Calculated properties

Crystal & Functional & Remark & Result \\
\hline
glassy (SiO$_{2}$)$_{0.907}$(P$_{2}$O$_{5}$)$_{0.093}$ & r²SCAN+rVV10 & a learned potential made the glass & harmonic heat capacity (500 K) 0.965 J/(g K); harmonic heat capacity (600 K) 1.03 J/(g K) \\
glassy Ge$_{32}$Te$_{60}$Se$_{8}$ (at.%) & r²SCAN+rVV10 & a learned potential made the glass & harmonic heat capacity (100 K) 0.183 J/(g K); harmonic heat capacity (150 K) 0.208 J/(g K); harmonic heat capacity (200 K) 0.219 J/(g K); harmonic heat capacity (250 K) 0.224 J/(g K); harmonic heat capacity (300 K) 0.227 J/(g K); harmonic heat capacity (400 K) 0.231 J/(g K) \\
amorphous Zn58Ga24Mg18 oxide & r²SCAN+rVV10 & a learned potential made the glass & harmonic heat capacity (500 K) 0.622 J/(g K); harmonic heat capacity (600 K) 0.641 J/(g K) \\
glassy Ge$_{16}$Se$_{54}$S$_{30}$ (at.%) & r²SCAN+rVV10 & a learned potential made the glass & harmonic heat capacity (100 K) 0.243 J/(g K); harmonic heat capacity (150 K) 0.299 J/(g K); harmonic heat capacity (200 K) 0.330 J/(g K); harmonic heat capacity (250 K) 0.349 J/(g K); harmonic heat capacity (300 K) 0.360 J/(g K); harmonic heat capacity (400 K) 0.372 J/(g K) \\